net reaction W(C6H6)2(gas) + 18 CH3CH(CH3)OH(gas) → W(solid) + 18 CH3C(CH3)O(gas) + 12 CH4(gas) by CCSD(T) with measured sublimation enthalpies → ΔH_r at 298 K -2.31 eV
hexagonal germanium dioxide, phosphorus–aluminum complex (P_Ge–Al_Ge), defect charge +1, electron spin 1/2, point symmetry ~C1 by r2SCAN on HSE06 geometries (remark: HSE06, which gave the structure, may spread the hole too far) → total spin population on the Al atoms -0.01 electrons, total spin population on the Ge atoms -0.02 electrons, total spin population on the O atoms 1.03 electrons, total spin population on the P atoms 0.00 electrons
α-alumina in R-3c, yttrium–lanthanum complex (Y_Al–La_Al), charge +1, spin 1/2, about C1 symmetry, nucleus: O with 3 Al at 1.87 to 1.97 Å, 1 O at 2.12 Å and 1 Y at 2.51 Å, with the most spin by PBEsol on HSE06 geometries → ¹⁷O hyperfine coupling (A_xx + A_yy + A_zz)/3 -37.1 MHz, ¹⁷O anisotropic hfi parameter (A∥ − a)/2 -59.3 MHz, electric quadrupole interaction constant eQV_zz/h of O-17 -4.83 MHz, spin density integrated over the atom's Voronoi cell 0.373 electrons
monoclinic zirconia in P21/c, silicon–lanthanum complex (Si_Zr–La_Zr), charge 0, spin 1/2, about C1 symmetry, nucleus: Si with 4 O at 1.63 to 1.69 Å, part of the defect, 3.07 Å from the atom with the most spin by r2SCAN on HSE06 geometries (remark: a lower, rearranged state exists) → spin density integrated over the atom's Voronoi cell -0.002 electrons
GaN(10-10) with 1 ML NH2 atop surface Ga and 1 ML H atop surface N (one per site), band of the bend of NH bonded to three Ga (the higher in wavenumber of 2 such; one mode per cell) at the reacting site before the step N-H* + HfCl4 → N-HfCl3* + HCl, lateral cell size 1.0 nm² by rev-vdW-DF2 → harmonic vibrational frequency 1025 cm-1
reaction [Ba(OH)(H2O)7]⁺(aq) ⇌ [Ba(OH)2(H2O)6](aq) + H⁺(aq) by ωB97M-V/SMD//B3LYP-D4 with 12 explicit outer waters (remark: this method missed its lab check; the method's mean absolute error on like measurements is 1.6 log units) → pK_a at 25 °C 15.5, standard reaction free energy ΔG° at 25 °C 88.7 kJ/mol
Mg₁ on bare wurtzite ZnO(10-10), adsorption only, no surface reaction by rev-vdW-DF2 (remark: the same calculation in r2SCAN+rVV10 missed its lab check; rests on an intact structure that is metastable against reacting with the surface) → energy required to remove the adatom from the surface to vacuum as a free atom 1.96 eV
*(CH3)3CNH2 → *CH3C(CH2)(CH3)NH2 + *H on Ru(0001) predosed with oxygen to 9.8 atoms nm⁻², simulation cell of 1.02 nm² in the surface plane by RPBE//rev-vdW-DF2 (remark: any barrier to entering the layer is left out) → transition-state energy relative to the gas-phase reactant 0.78 eV
*MoOCl4 → *MoCl4 + *O on Mo(321) predosed with silicon to 5.4 atoms nm⁻², simulation cell of 1.11 nm² in the surface plane by rev-vdW-DF2 (remark: this method missed its lab check on clean surfaces' barriers; it may split as it lands; the barrier may be too high, as the path starts above the reactants' lowest state; further bonds break past the saddle) → energy barrier for the surface reaction from the adsorbed initial state 0.54 eV
wurtzite indium nitride, tantalum replacing indium, direction-averaged, q = +2, n_def = 1e20 cm⁻³, carrier-phonon scattering not included by HSE06 (partly with r2SCAN force constants) + T-matrix and Boltzmann transport (remark: the same calculation in r2SCAN missed its lab check on dopants that give free carriers; the defect's scattering is probably a little low; from a small supercell, whose images affect the defect strongly) → κ_lat at 300 K with the defect modeled as a pure force-constant perturbation 78.0 W m-1 K-1
hydroxylated (-111) surface of monoclinic HfO2 (2.3 terminal OH/nm², 2.3 bridging OH/nm², 2.3 H2O/nm²), surface O atom (bonded to 2 H and Hf; donating an H bond to Cl, donating an H bond to O; 0.3 Å below the adsorbate-free surface's top heavy atom) beside reacted Si2Cl6 (split into Cl4Si2 (on O) and 2 × Cl (on Hf)), surface coverage 0.76 nm⁻² by r2SCAN ΔSCF on r2SCAN+rVV10 geometries (remark: its lab check passed, but had no case like this; other products may be lower) → binding energy E_b of the oxygen 1s level with respect to the vacuum level of the surface without adsorbates (calibrated to one measured line) 538.62 eV, binding energy offset of the oxygen 1s photoemission peak from the substrate's own peak 3.89 eV, initial-state term of ΔE_B(O 1s) relative to the substrate line 2.12 eV, O 1s core-level shift from the substrate line (final-state part only) 1.77 eV
interstitial H close to the a-Al2O3/(-201)-oriented β-Ga2O3 interface, 0.2 Å into the β-Ga2O3 from interface 1, bonded to 1 O at charge +1, bonded to 3 Al at charge -1 by hybrid DFT (HSE06) (remark: one site in one model; this method missed its lab check) → Hubbard U of the defect level, U_eff, with q = 0 as the middle charge state -3.13 eV
β-Si3N4(0001), bare and reconstructed, one impact of a neutral 25 eV Ar atom, along the normal, targeting a point 0.1 Å from the highest Si, on a line 0.10 Å from Si 0.6 Å below the top and 1.66 Å from N at the top, slab at 0 K, depths under the host's highest atom (negative = above) by r2SCAN molecular dynamics (remark: one trajectory, not a mean) → kinetic energy of the projectile at t = 56.2 fs 2.01 eV, kinetic energy of the projectile at t = 75.4 fs 2.28 eV, kinetic energy of the projectile at t = 95 fs 2.32 eV, kinetic energy of the projectile at t = 114.5 fs 2.33 eV
SiMe3(NMe2) adsorbed on 4H-SiC(000-1), with one H on each top C atom, not dissociated, surface concentration 1.02E14 cm-2 by rev-vdW-DF2//r2SCAN+rVV10 (remark: not checked against measurements) → adsorbate binding energy E_b (more negative = stronger binding) -0.50 eV
reconstructed amorphous SiO2 with F, one impact of a neutral 5 eV O atom, incidence normal to the surface, impact site 0.1 Å from the uppermost Si atom, passing 0.89 Å from F sitting 0.8 Å above the top and 0.10 Å from Si sitting 0.4 Å below the top, target at 0 K by RPBE on r2SCAN geometries (remark: not checked against measurements; one trajectory, not a mean; a learned potential made the glass) → energy of the relaxed slab containing the O, plus the ejecta at rest, minus that of the untouched slab and the free projectile -1.18 eV
h-BN in P63/mmc, Si on B's site next to a vacancy of B, at the measured lattice, charge -3, spin 1/2, about C1 symmetry, nucleus: N with 2 B at 1.43 Å and 1 Si at 1.80 Å, 1.8 Å from the atom with the most spin by hybrid DFT (HSE06) → p-projected spin magnetization within the atom's PAW sphere 0.027 electrons
amorphous In-Ga-Zn-O (In:Ga:Zn = 1:4:1), O atom (bonded to 1 In, 1 Ga and 2 Zn; 2.84 Å from the defect) at an O vacancy holding two H (charge 0; as two H on metals; the missing O was bonded to 1 In, 1 Ga and 1 Zn; nearest metals Zn at 2.1 Å, Ga at 2.2 Å, In at 2.6 Å, Ga at 2.8 Å and Zn at 3.1 Å) by HSE06 on r2SCAN geometries (remark: such values missed their lab check; a learned potential made the glass) → nuclear quadrupole coupling constant C_Q of ¹⁷O 2.03 MHz
hexagonal lanthanum oxide in P-3m1, nitrogen–fluorine complex (N_O–F_O), charge 0, on the O site with 6 La at 2.73 Å and the O site with 4 La at 2.37 to 2.45 Å, atom: N with 4 La at 2.33 to 2.41 Å and 3 O at 2.97 to 2.99 Å, part of the defect by DFT (r2SCAN) → ground-state q_Bader(N) -1.71 e
Ti_i in amorphous Hf41Si11N48, starting positions at the largest voids, after relaxation, mean over sites by PBEsol on r2SCAN geometries (remark: the same calculation in r2SCAN missed its lab check; a learned potential made the glass; some hops end in hardly any well; single hops understate the barrier to diffusion) → lowest hopping barrier (single jump) 1.21 eV, saddle-point energy of the lowest-barrier hop relative to bulk Ti 0.60 eV
amorphous In-Ga-Zn oxide (In:Ga:Zn = 2:1:3), O atom (bonded to 1 In and 3 Zn; 3.81 Å from the defect) at an O vacancy holding one H (charge +1; as H on metal; the missing O was bonded to 2 In and 2 Zn; nearest metals Zn at 1.8 Å, In at 2.0 Å, In at 2.5 Å, Zn at 2.7 Å and In at 3.5 Å) by DFT (r2SCAN) (remark: not checked against measurements; a learned potential made the glass; without the cell's charged background, about 0.2 eV higher per unit of positive charge; with the core hole its sign may differ) → initial-state ΔBE(O 1s) vs. the O mean in the defect-free film 0.63 eV, initial-state O 1s core-level shift (CLS) from the same atom's binding energy in the pristine structure 0.22 eV
gas-phase reaction VOCl3 + N2H4 → VO(NH2NH)Cl2 + HCl by ωB97X-D3(BJ) → ΔS‡(298 K, 1 bar) relative to separated reactants on the singlet surface -183.6 J/(mol K), ΔZPVE from the separated reactants to the singlet TS 2.6 kJ/mol
wurtzite AlN in P63mc, Si on Al's site next to a vacancy of N, charge -3, spin 1/2, about Cs symmetry by r2SCAN on HSE06 geometries → total spin population on the Al atoms 0.24 electrons, total spin population on the N atoms 0.35 electrons, total spin population on the Si atoms 0.41 electrons
cubic boron arsenide, hydrogen–carbon complex (H_i–C_As), charge state 0 by DFT (r2SCAN) (remark: such values missed their lab check; one k-point can split like atoms by about 0.3 eV) → initial-state As 3d core-level binding-energy shift relative to the perfect crystal, averaged over 3 atoms 3.2 Å from the defect center 0.14 eV, initial-state As 3d core-level binding-energy shift relative to the perfect crystal, averaged over 4 atoms 3.3 Å from the defect center -0.06 eV, initial-state As 3d core-level binding-energy shift relative to the perfect crystal, averaged over 3 atoms 3.6 Å from the defect center -0.09 eV
2-atom Fe cluster on bare C54-TiSi2(001), most stable isomer identified, with any surface reaction by RPBE (remark: the same calculation in r2SCAN+rVV10 missed its lab check; may include a change of the surface itself; it reacts with the surface, and a lower structure may well be missing; the thin slab distorts; the surface is metastable, as it has a lower form) → per-atom dissociation energy of the supported cluster into isolated adatoms -0.02 eV, ΔE per atom relative to bulk metal -0.14 eV, per-atom atomisation energy of the adsorbed cluster into gas-phase atoms, leaving the clean slab 4.40 eV